F5MnMo (C2/c) by rMS-RPBEl (remark: doubtful: it includes the strain energy of another functional's geometry) -> energy of formation -2.18 eV per atom
Zr3Fe2Cu (P4/mmm) by MS-PBEl (remark: doubtful: it includes the strain energy of another functional's geometry) -> energy of formation -0.19 eV per atom
Al2CaMgO5 (Cm) by MACE-MPA-0 (machine-learned potential) -> energy of formation -3.03 eV per atom
N3OTi4 (Cmmm) by DFT-PBEsol -> energy of formation -2.15 eV per atom